Simulation summary

[r²SCAN with semicore states] amorphous In-Zn oxide (In:Zn = 2:1), O atom (bonded to 4 In at 2.11 to 2.32 Å), defect-free, quenched sample 6 (remark: such values missed their lab check; a learned potential made the glass): quadrupole coupling C_Q of ¹⁷O = 2.74 MHz
[LAK on r²SCAN geometries] non-crystalline In-Ga oxide of metal composition In:Ga = 1:2, O atom (bonded to 1 In and 2 Ga at 1.85 to 2.13 Å) (the highest in coupling of 3 such), defect-free, quenched sample 8 (remark: such values missed their lab check; a learned potential made the glass): quadrupole coupling C_Q of ¹⁷O = 5.56 MHz
[LAK on r²SCAN geometries] amorphous In-Ga-Zn oxide (In:Ga:Zn = 1:3:2), O atom (bonded to 1 In, 2 Ga and 1 Zn; 2.37 Å from the defect) at an O vacancy holding two H (charge 0; as two H on metals; the missing O was bonded to 2 Ga and 2 Zn; nearest metals Zn at 1.9 Å, Ga at 2.0 Å, Ga at 2.1 Å, Zn at 2.4 Å and Zn at 3.4 Å) (remark: such values missed their lab check; a learned potential made the glass): quadrupole coupling C_Q of ¹⁷O = 3.27 MHz
[r²SCAN] amorphous InGaZnO_x (In/Ga/Zn molar ratio 1/4/1), O atom (bonded to 1 In and 2 Ga; 2.98 Å from the defect) at an O vacancy (charge +2; the missing O was bonded to 2 Ga and 1 Zn; nearest metals Ga at 1.9 Å, Zn at 2.1 Å, Ga at 2.6 Å, Ga at 3.4 Å and Ga at 3.4 Å) (remark: such values missed their lab check; a learned potential made the glass; includes a lasting rearrangement of the glass): quadrupole coupling C_Q of ¹⁷O = 4.81 MHz, field-gradient asymmetry η = 0.54
[LAK on r²SCAN geometries] amorphous InGaZnO_x (In/Ga/Zn molar ratio 4/2/3), O atom (bonded to 3 In; to 3 In and 1 Zn without the defect; 3.51 Å from the defect) at interstitial H (charge +1; as a hydroxyl; nearest metals In at 2.6 Å, In at 2.7 Å, In at 2.8 Å, In at 2.9 Å and Ga at 3.1 Å) (remark: such values missed their lab check; a learned potential made the glass; the sign means little, as η is near 1): quadrupole coupling C_Q of ¹⁷O = -2.78 MHz
[LAK on r²SCAN geometries] amorphous Ga-Zn oxide (Ga:Zn = 2:1), O atom (bonded to 2 Ga and 1 Zn; 2.34 Å from the defect) at interstitial H (charge +1; as a hydroxyl; nearest metals Zn at 2.4 Å, Ga at 2.4 Å, Ga at 2.6 Å, Zn at 2.6 Å and Ga at 2.8 Å) (remark: such values missed their lab check; a learned potential made the glass; includes a lasting rearrangement of the glass): quadrupole coupling C_Q of ¹⁷O = 5.66 MHz
[HSE06 on r²SCAN geometries] amorphous InGaZnO_x (In/Ga/Zn molar ratio 3/2/1), O atom (bonded to 1 In and 2 Ga; to 3 In and 1 Ga without the defect; 2.72 Å from the defect) at an O vacancy holding one H (charge -1; as H on metal; the missing O was bonded to 2 In and 2 Ga; nearest metals Ga at 1.6 Å, Ga at 1.7 Å, In at 2.5 Å, In at 2.9 Å and In at 3.5 Å) (remark: such values missed their lab check; a learned potential made the glass; metals trap two of the electrons, and in HSE06 such forms are almost never as stable as charge +1; includes a lasting rearrangement of the glass): quadrupole coupling C_Q of ¹⁷O = 4.40 MHz
[r²SCAN] amorphous InGaZnO_x (In/Ga/Zn molar ratio 1/2/1), O atom (bonded to 2 Ga and 1 Zn; 3.07 Å from the defect) at interstitial H (charge -1; as a hydroxyl; nearest metals Zn at 2.5 Å, Ga at 2.5 Å, Ga at 2.6 Å, Zn at 2.9 Å and Ga at 3.1 Å) (remark: such values missed their lab check; a learned potential made the glass; it may ionize in a larger cell; metals trap two of the electrons, and in HSE06 such forms are almost never as stable as charge +1; includes a lasting rearrangement of the glass): quadrupole coupling C_Q of ¹⁷O = 6.56 MHz, field-gradient asymmetry η = 0.35
[r²SCAN] amorphous InGaZnO_x (In/Ga/Zn molar ratio 2/3/1), O atom (neighbours Ga at 1.80 Å (which has 4 O), Ga at 1.95 Å (5 O), In at 2.14 Å (5 O); 2.65 Å from the defect) at interstitial H (charge -1; as H on metal; nearest metals In at 1.9 Å, In at 1.9 Å, In at 2.8 Å, Ga at 3.0 Å and Ga at 3.1 Å) (remark: such values missed their lab check; a learned potential made the glass; usually not the lowest form at this charge; includes a lasting rearrangement of the glass): quadrupole coupling C_Q of ¹⁷O = 4.02 MHz, field-gradient asymmetry η = 0.67
[HSE06 on r²SCAN geometries] non-crystalline In-Ga oxide of metal composition In:Ga = 3:1, O atom (bonded to 4 In; 2.84 Å from the defect) at an O vacancy (charge +2; the missing O was bonded to 3 In and 1 Ga; nearest metals Ga at 2.0 Å, In at 2.3 Å, In at 2.7 Å, In at 2.8 Å and In at 3.1 Å) (remark: such values missed their lab check; a learned potential made the glass): quadrupole coupling C_Q of ¹⁷O = 3.03 MHz
[HSE06 on r²SCAN geometries] amorphous InGaZnO_x (In/Ga/Zn molar ratio 1/1/4), O atom (bonded to 1 Ga and 2 Zn; 3.26 Å from the defect) at an O vacancy (charge +2; the missing O was bonded to 1 In and 2 Zn; nearest metals Zn at 1.9 Å, Zn at 2.2 Å, Zn at 2.6 Å, In at 3.0 Å and In at 3.4 Å) (remark: such values missed their lab check; a learned potential made the glass): quadrupole coupling C_Q of ¹⁷O = 3.96 MHz
[r²SCAN] non-crystalline Ga-Zn oxide of metal composition Ga:Zn = 1:1, O atom (bonded to 2 Ga and 1 Zn; 3.17 Å from the defect) at interstitial H (charge -1; as H on metal; nearest metals Zn at 1.6 Å, Ga at 2.1 Å, Ga at 2.4 Å, Zn at 3.0 Å and Zn at 3.1 Å) (remark: such values missed their lab check; a learned potential made the glass; usually not the lowest form at this charge): quadrupole coupling C_Q of ¹⁷O = 5.61 MHz, field-gradient asymmetry η = 0.38
[r²SCAN] non-crystalline Ga-Zn oxide of metal composition Ga:Zn = 1:5, O atom (bonded to 1 Ga and 3 Zn; 3.36 Å from the defect) at interstitial H (charge +1; as a hydroxyl; nearest metals Zn at 2.5 Å, Ga at 2.5 Å, Zn at 2.5 Å, Zn at 2.6 Å and Zn at 2.7 Å) (remark: such values missed their lab check; a learned potential made the glass): quadrupole coupling C_Q of ¹⁷O = 1.42 MHz, field-gradient asymmetry η = 0.09
[LAK on r²SCAN geometries] non-crystalline In-Ga oxide of metal composition In:Ga = 2:1, O atom (bonded to 3 Ga; 2.38 Å from the defect) at interstitial H (charge -1; as H on metal; nearest metals Ga at 1.8 Å, In at 1.9 Å, Ga at 2.5 Å, Ga at 2.9 Å and Ga at 3.1 Å) (remark: such values missed their lab check; a learned potential made the glass; usually not the lowest form at this charge): quadrupole coupling C_Q of ¹⁷O = 6.78 MHz
[LAK on r²SCAN geometries] amorphous Ga2O3, O atom (bonded to 2 Ga at 1.76 to 1.83 Å), defect-free, quenched sample 5 (remark: such values missed their lab check; a learned potential made the glass): quadrupole coupling C_Q of ¹⁷O = 5.45 MHz
[LAK on r²SCAN geometries] amorphous In-Zn oxide (In:Zn = 1:5), O atom (bonded to 1 In and 3 Zn; 3.10 Å from the defect) at an O vacancy (charge +2; the missing O was bonded to 4 Zn; nearest metals Zn at 1.9 Å, Zn at 1.9 Å, Zn at 2.1 Å, Zn at 2.3 Å and Zn at 3.4 Å) (remark: such values missed their lab check; a learned potential made the glass; includes a lasting rearrangement of the glass; the sign means little, as η is near 1): quadrupole coupling C_Q of ¹⁷O = 0.60 MHz
[r²SCAN with semicore states] amorphous InGaZnO4 quenched at 3 K/ps, O atom (bonded to 1 In and 3 Zn at 1.91 to 2.17 Å), defect-free, quenched sample 6 (remark: such values missed their lab check; a learned potential made the glass): quadrupole coupling C_Q of ¹⁷O = 1.63 MHz
[LAK on r²SCAN geometries] amorphous In-Ga oxide (In:Ga = 1:5), O atom (bonded to 4 Ga; 3.82 Å from the defect) at interstitial H (charge +1; as a hydroxyl; nearest metals Ga at 2.3 Å, Ga at 2.5 Å, In at 2.5 Å, Ga at 2.6 Å and Ga at 3.0 Å) (remark: such values missed their lab check; a learned potential made the glass): quadrupole coupling C_Q of ¹⁷O = -2.71 MHz
[r²SCAN] amorphous In-Ga-Zn oxide (In:Ga:Zn = 5:1:6), O atom (bonded to 1 In, 1 Ga and 1 Zn; 2.89 Å from the defect) (the lower in coupling of 2 such) at an O vacancy (charge 0; the missing O was bonded to 4 Zn; nearest metals Zn at 1.6 Å, Zn at 1.6 Å, Zn at 1.7 Å, Zn at 2.1 Å and Ga at 3.5 Å) (remark: such values missed their lab check; a learned potential made the glass): quadrupole coupling C_Q of ¹⁷O = 3.87 MHz, field-gradient asymmetry η = 0.49
[LAK on r²SCAN geometries] amorphous InGaZnO_x (In/Ga/Zn molar ratio 1/3/6), O atom (bonded to 1 In and 3 Zn at 1.98 to 2.14 Å), defect-free, quenched sample 5 (remark: such values missed their lab check; a learned potential made the glass): quadrupole coupling C_Q of ¹⁷O = -3.40 MHz
[HSE06 on r²SCAN geometries] amorphous In-Ga-Zn oxide (In:Ga:Zn = 4:1:1), O atom (bonded to 2 In and 1 Ga; 3.33 Å from the defect) at an O vacancy (charge +2; the missing O was bonded to 3 In and 1 Ga; nearest metals Ga at 2.3 Å, In at 2.6 Å, In at 2.6 Å, In at 2.6 Å and Zn at 2.7 Å) (remark: such values missed their lab check; a learned potential made the glass): quadrupole coupling C_Q of ¹⁷O = 4.65 MHz
[LAK on r²SCAN geometries] amorphous In-Ga-Zn oxide (In:Ga:Zn = 3:1:1), O atom (bonded to 3 In and 1 Zn at 1.95 to 2.21 Å), defect-free, quenched sample 6 (remark: such values missed their lab check; a learned potential made the glass): quadrupole coupling C_Q of ¹⁷O = -1.47 MHz
[r²SCAN] non-crystalline In-Zn oxide of metal composition In:Zn = 1:3, O atom (bonded to 1 In and 3 Zn; 2.98 Å from the defect) at an O vacancy (charge 0; the missing O was bonded to 2 In and 2 Zn; nearest metals Zn at 1.8 Å, In at 2.2 Å, In at 2.2 Å, Zn at 2.4 Å and Zn at 3.1 Å) (remark: such values missed their lab check; a learned potential made the glass; it may ionize in a larger cell): quadrupole coupling C_Q of ¹⁷O = -2.59 MHz, field-gradient asymmetry η = 0.48
[HSE06 on r²SCAN geometries] non-crystalline In-Zn oxide of metal composition In:Zn = 1:2, O atom (bonded to 1 In and 3 Zn; 3.91 Å from the defect) at interstitial H (charge +1; as a hydroxyl; nearest metals Zn at 2.3 Å, Zn at 2.5 Å, Zn at 2.5 Å, In at 2.6 Å and Zn at 2.7 Å) (remark: such values missed their lab check; a learned potential made the glass): quadrupole coupling C_Q of ¹⁷O = 1.70 MHz
[LAK on r²SCAN geometries] non-crystalline Ga-Zn oxide of metal composition Ga:Zn = 1:2, O atom (bonded to 1 Ga and 3 Zn; 3.90 Å from the defect) at interstitial H (charge +1; as a hydroxyl; nearest metals Zn at 2.3 Å, Zn at 2.4 Å, Ga at 2.6 Å, Zn at 2.7 Å and Zn at 3.1 Å) (remark: such values missed their lab check; a learned potential made the glass; includes a lasting rearrangement of the glass; the sign means little, as η is near 1): quadrupole coupling C_Q of ¹⁷O = -2.97 MHz
[LAK on r²SCAN geometries] amorphous In2O3, O atom (bonded to 4 In; 3.07 Å from the defect) at an O vacancy with one H 3.3 Å away (charge -1; as H on metal; the missing O was bonded to 3 In; the metals nearest to the vacant site are In at 1.4 Å, In at 1.9 Å, In at 2.3 Å, In at 3.1 Å and In at 3.8 Å) (remark: such values missed their lab check; a learned potential made the glass; metals trap two of the electrons, and in HSE06 such forms are almost never as stable as charge +1): quadrupole coupling C_Q of ¹⁷O = 2.71 MHz
[r²SCAN with semicore states] non-crystalline Ga-Zn oxide of metal composition Ga:Zn = 5:1, O atom (bonded to 2 Ga and 1 Zn at 1.81 to 1.99 Å), defect-free, quenched sample 6 (remark: such values missed their lab check; a learned potential made the glass; the sign means little, as η is near 1): quadrupole coupling C_Q of ¹⁷O = -4.74 MHz
[LAK on r²SCAN geometries] amorphous In-Ga oxide (In:Ga = 1:1), O atom (bonded to 3 Ga; 3.85 Å from the defect) at an O vacancy with one H 2.1 Å away (charge -1; as H on metal; the missing O was bonded to 3 Ga; the metals nearest to the vacant site are Ga at 1.7 Å, In at 1.7 Å, Ga at 2.7 Å, Ga at 3.3 Å and Ga at 3.4 Å) (remark: such values missed their lab check; a learned potential made the glass; metals trap two of the electrons, and in HSE06 such forms are almost never as stable as charge +1; includes a lasting rearrangement of the glass): quadrupole coupling C_Q of ¹⁷O = 5.02 MHz
[HSE06 on r²SCAN geometries] non-crystalline In-Zn oxide of metal composition In:Zn = 5:1, O atom (bonded to 2 In and 2 Zn; 2.85 Å from the defect) at interstitial H (charge -1; as H on metal; nearest metals In at 1.9 Å, In at 1.9 Å, In at 3.2 Å, In at 3.2 Å and In at 3.5 Å) (remark: such values missed their lab check; a learned potential made the glass; usually not the lowest form at this charge; includes a lasting rearrangement of the glass): quadrupole coupling C_Q of ¹⁷O = 1.89 MHz
[LAK on r²SCAN geometries] amorphous InGaZnO_x (In/Ga/Zn molar ratio 2/1/3), O atom (bonded to 1 In, 1 Ga and 2 Zn; 2.60 Å from the defect) at interstitial H (charge +1; as a hydroxyl; nearest metals Ga at 2.4 Å, Zn at 2.6 Å, Zn at 2.7 Å, In at 2.7 Å and Ga at 3.0 Å) (remark: such values missed their lab check; a learned potential made the glass; the sign means little, as η is near 1): quadrupole coupling C_Q of ¹⁷O = -1.71 MHz
[LAK on r²SCAN geometries] non-crystalline In-Zn oxide of metal composition In:Zn = 1:1, O atom (bonded to 2 In and 2 Zn; 3.84 Å from the defect) (the lower in coupling of 2 such) at an O vacancy holding two H (charge +2; as one H on metal and a hydroxyl; the missing O was bonded to 3 In; nearest metals In at 1.9 Å, In at 2.3 Å, In at 2.7 Å, Zn at 3.3 Å and Zn at 3.4 Å) (remark: such values missed their lab check; a learned potential made the glass; includes a lasting rearrangement of the glass): quadrupole coupling C_Q of ¹⁷O = -1.28 MHz
[r²SCAN] amorphous In-Ga-Zn oxide (In:Ga:Zn = 3:1:2), O atom (bonded to 1 In and 2 Ga; 3.21 Å from the defect) at interstitial H (charge +1; as a hydroxyl; nearest metals Zn at 2.4 Å, Zn at 2.5 Å, Zn at 2.7 Å, Zn at 2.8 Å and Ga at 3.1 Å) (remark: such values missed their lab check; a learned potential made the glass): quadrupole coupling C_Q of ¹⁷O = 5.69 MHz, field-gradient asymmetry η = 0.38